Compound & Symmetry & System & Functional & Remark & Result \\
\hline
TaAu$_3$Se$_4$ & P$\bar{4}$3m & vanadium-for-Ta substitution, 1/4 substitution & N12-SX & - & calculated widest gap near the Fermi level 1.151 eV; calculated gap between filled and empty levels 1.151 eV \\
AuBa$_2$O$_2$I (11$\bar{2}$0) surface & R$\bar{3}$m & 8.7 Å thick film & rev-vdW-DF2 & - & electron affinity 2.04 eV \\
BiCs$_2$F$_6$ & P$\bar{3}$m1 & - & r2SCAN meta-GGA & doubtful: the average over energy may be far from the value at the Fermi level itself, and can even change the other way & density of states within about 0.2 eV of the Fermi level 0.573 states/eV per atom \\
VLaO$_4$ (1 0 0) surface & P4/nbm & 8.6 Å thick film & DFT (PBEsol) & - & surface energy 0.47 J/m² \\
2H-NbSe$_2$ & P6$_3$/mmc & vanadium-for-Nb substitution, 1/8 substitution & HSE06+D3(BJ) & - & density of states within about 0.4 eV of the Fermi level 0.181 states/eV per atom; spin polarisation near the Fermi level -48.89 %; net spin moment of the cell 7.428 μB; largest spin moment on one atom 1.733 μB \\
Pt$_2$La$_3$Si$_4$ & C2/m & $\mathrm{Si_{i}}^{×}$, 27-atom supercell, referenced to the pure elements & DFT (PBEsol) & - & defect formation energy 1.13 eV \\
Pd$_2$MoSi$_3$ & Pmc2$_1$ & - & DFT (PBEsol) & - & bulk modulus 195 GPa \\
Sr5Al5Sn & P-6m2 & - & HSE12s & doubtful & density of states within about 0.4 eV of the Fermi level 0.326 states/eV per atom \\